Formula & Symmetry & Case & Functional & Remark & Result \\
\hline
cubic RbGeI$_3$(100)/trigonal BaZnO$_2$(01$\bar{1}$2) heterostructure & - & - & r2SCAN+rVV10 with HSE06 band edges & - & valence-band edge of the film above that of the substrate 3.71 eV; conduction-band edge of the film above that of the substrate 0.09 eV \\
orthorhombic bismuth vanadium tetraoxide & - & vanadium self-interstitial, at the chemical potential limit most favorable to the defect & r2SCAN with HSE06 band edges & further charges may be stable & E$_{form}$ (E$_F$ at midgap) -1.07 eV \\
Ni$_3$CoMo & Cm, no. 8 & - & r2SCAN+SOC & - & MAE density 0.26 MJ/m³; magnetocrystalline energy 0.094 meV per magnetic atom; anisotropy field B$_a$ 1.5 T; magnetic hardness parameter κ 1.29; upper bound on (BH)_max 39 kJ/m³ \\
Sn$_2$Ga$_3$FeY$_3$ & P$\bar{6}$2m, no. 189 & 119Sn Mössbauer spectrum & r2SCAN & - & quadrupole splitting (QS) at the Sn site 1.32 mm/s; main component V$_{zz}$ of the EFG tensor at Sn -15.9 ×10²¹ V/m²; EFG asymmetry parameter η at the Sn site 0.05 \\
MoIn$_6$O$_{12}$ & R$\bar{3}$, no. 148 & Mn$_{\mathrm{In}}$ center, at the chemical potential limit most favorable to the defect & r2SCAN with HSE06 band edges & - & formation energy (charge 0, Fermi level at VBM) 0.33 eV \\
ZnHg$_2$S$_3$ & Cmc2$_1$, no. 36 & Hg$_{\mathrm{i}}$ center, at the chemical potential limit most favorable to the defect & r2SCAN with HSE06 band edges & further charges may be stable & formation energy (charge +2, Fermi level at VBM) -0.55 eV; formation energy (charge +1, Fermi level at VBM) 0.69 eV; formation energy (charge 0, Fermi level at VBM) 1.94 eV \\
In$_8$AuY$_2$ & P4/mmm, no. 123 & - & r2SCAN & - & main component V$_{zz}$ of the EFG tensor at Au 4.48 ×10²¹ V/m²; EFG asymmetry parameter η at the Au site 0.00; size of the Au NMR quadrupolar coupling C$_Q$ 59.3 MHz; highest NQR transition frequency for Au 29.6 MHz \\
IrOsGdSi$_2$ & I$\bar{4}$m2, no. 119 & 193Ir Mössbauer spectrum & r2SCAN & - & quadrupole splitting (QS) at the Ir site 1.76 mm/s; main component V$_{zz}$ of the EFG tensor at Ir 11.4 ×10²¹ V/m²; EFG asymmetry parameter η at the Ir site 0.00 \\
TaNiP2 & Pnma & electrons & r2SCAN+SOC & The undoped crystal's own electrons and holes change the coefficient by 10 μV/K or more up to 10²¹ per cm³ at 300 K, up to 10²¹ at 600 K and up to 10²¹ at 900 K, and the second set's often at heavier doping and lower temperature too. Those values, of which some even have their sign reversed, hang on the overlap, and on giving electrons and holes the same relaxation time. r2SCAN can close a real gap & thermoelectric power at 300 K and a carrier density of 1e+18 cm⁻³ 9 μV K⁻¹; thermoelectric power at 300 K and a carrier density of 1e+19 cm⁻³ 9 μV K⁻¹; thermoelectric power at 300 K and a carrier density of 1e+20 cm⁻³ 10 μV K⁻¹ \\
Sr$_2$VB$_2$O$_6$ & R$\bar{3}$m, no. 166 & - & r2SCAN+SOC & - & MAE density 0.016 MJ/m³; magnetocrystalline energy 0.013 meV per magnetic atom \\
Fe$_8$Ba$_6$S$_{15}$ & I4/m, no. 87 & - & r2SCAN & - & mean local plus induced spin moment per Fe atom 4.02 μ_B \\
TcMnMg$_2$N$_4$ & P2, no. 3 & - & r2SCAN & - & volume 10 Å3/atom \\
CoW$_2$ & I4/mcm, no. 140 & - & r2SCAN+SOC & - & magnetocrystalline energy 0.40 meV per magnetic atom \\
AuPt$_6$Mn & P4/mmm, no. 123 & - & r2SCAN & - & size of the Au NMR quadrupolar coupling C$_Q$ 40.6 MHz; highest NQR transition frequency for Au 20.3 MHz \\
In$_{14}$Sb$_{10}$Se$_{76}$ glass (at.%) & - & - & r2SCAN with HSE06's shift & - & calculated Tauc bandgap E$_g$ 1.484 eV; refractive index at 1550 nm 2.822 \\
Cd$_2$HgCs$_2$Se$_4$ & C2/m, no. 12 & - & r2SCAN+rVV10 & - & size of the Hg NMR quadrupolar coupling C$_Q$ 423 MHz; highest NQR transition frequency for Hg 212 MHz \\
chalcopyrite beryllium silicon nitride & I$\bar{4}$2d, no. 122 & - & r2SCAN & signs depend on the cell's orientation & electronic contribution to the electro-optic coefficient r41 -0.36 pm/V; electronic contribution to the electro-optic coefficient r63 -0.37 pm/V \\
AuPtBa$_2$ & Amm2, no. 38 & 197Au Mössbauer spectrum & r2SCAN & - & quadrupole splitting (QS) at the Au site 1.73 mm/s; main component V$_{zz}$ of the EFG tensor at Au 16.1 ×10²¹ V/m²; EFG asymmetry parameter η at the Au site 0.24 \\
Sr2GaNbO6 & I4/m & W on Nb's site & r2SCAN with HSE06 band edges & further charges may be stable & donor level (+1/0) above E$_v$ 4.05 eV; donor level (+1/0) below E$_c$ 0.91 eV; acceptor level (0/-1) above E$_v$ 4.46 eV; acceptor level (0/-1) below E$_c$ 0.50 eV \\
VNaO$_2$F$_2$ & P2$_1$, no. 4 & F$_{\mathrm{O}}$ center, 2a site at x = 0.41, y = 0.51, z = 0.86, growth conditions giving the lowest defect formation energy & r2SCAN with HSE06 band edges & further charges may be stable; Its formation energy is below zero at every Fermi level, so either the crystal takes up this defect in bulk, or a competing phase that would limit it isn't listed & formation energy (charge 0, Fermi level at VBM) -0.38 eV \\
CdGeN$_2$ (cadmium germanium nitride) & I$\bar{4}$2d, no. 122 & - & r2SCAN & signs depend on the cell's orientation & Pockels tensor component r$_{63}$ -0.04 pm/V \\
Al$_3$AuLa$_2$ & P6$_3$/mmc, no. 194 & 197Au Mössbauer spectrum & r2SCAN & - & quadrupole splitting (QS) at the Au site -0.02 mm/s; main component V$_{zz}$ of the EFG tensor at Au -0.159 ×10²¹ V/m²; EFG asymmetry parameter η at the Au site 0.00 \\
Cd(0001) in contact with Sr-terminated SrMoO$_3$(001) & - & - & r2SCAN+rVV10 & - & interface spacing 3.07 angstrom \\
ordered Cd$_{0.5}$Zn$_{0.5}$Te & Cm, no. 8 & - & r2SCAN+rVV10 & - & rms vibrational amplitude of cadmium along a single axis at T = 0 K 0.048 angstrom; rms vibrational amplitude of zinc along a single axis at T = 0 K 0.051 angstrom; rms vibrational amplitude of tellurium along a single axis at T = 0 K 0.041 angstrom \\
Cr$_2$Te$_3$ (dichromium tritelluride) & P$\bar{3}$1c, no. 163 & - & r2SCAN+SOC & - & orbital moment of Te for c-axis magnetisation 0.028 μ_B; orbital magnetic moment of tellurium with spins along [1 $\bar{1}$ 0] 0.028 μ_B \\
FeMnCr$_2$N & P4/mmm, no. 123 & - & r2SCAN+SOC & - & orbital moment of Cr for c-axis magnetisation 0.003 μ_B; orbital moment of Mn for c-axis magnetisation 0.014 μ_B; orbital moment of Fe for c-axis magnetisation 0.044 μ_B; μ$_{orb}$ of Cr (spins ∥ a) -0.005 μ_B; μ$_{orb}$ of Mn (spins ∥ a) 0.010 μ_B; μ$_{orb}$ of Fe (spins ∥ a) 0.027 μ_B \\
VCr$_2$Na$_2$Se$_6$ & C2/m, no. 12 & - & r2SCAN+SOC & - & V orbital moment for magnetization along [1 0 −0.07] -0.038 μ_B \\
AuRh$_4$La$_2$As$_3$ & P$\bar{4}$m2, no. 115 & 197Au Mössbauer spectrum & r2SCAN & - & quadrupole splitting (QS) at the Au site 0.36 mm/s; main component V$_{zz}$ of the EFG tensor at Au 3.40 ×10²¹ V/m²; EFG asymmetry parameter η at the Au site 0.00 \\
AlGaMgTeSe$_3$ & P1, no. 1 & - & r2SCAN+rVV10 & - & rms vibrational amplitude of magnesium along a single axis at T = 0 K 0.062 angstrom; rms vibrational amplitude of gallium along a single axis at T = 0 K 0.045 angstrom; rms vibrational amplitude of aluminum along a single axis at T = 0 K 0.054 angstrom; rms vibrational amplitude of tellurium along a single axis at T = 0 K 0.041 angstrom; rms vibrational amplitude of selenium along a single axis at T = 0 K 0.045 angstrom \\
Be(0001) in contact with KBr(001) & - & - & r2SCAN+rVV10 & - & interface spacing 3.44 angstrom \\
MgO (magnesium monoxide) & P6$_3$/mmc, no. 194 & electrons & HSE06+SOC & - & thermoelectric power at 600 K and a carrier density of 1e+18 cm⁻³ -474 μV K⁻¹; thermoelectric power at 600 K and a carrier density of 1e+19 cm⁻³ -279 μV K⁻¹; thermoelectric power at 600 K and a carrier density of 1e+20 cm⁻³ -109 μV K⁻¹ \\
CrCa$_2$N$_2$ & C2/m, no. 12 & - & r2SCAN & - & Néel temperature T$_N$ 69 K; Weiss temperature -122 K; slowest spin-wave velocity v$_{sw}$ 26 km s⁻¹ \\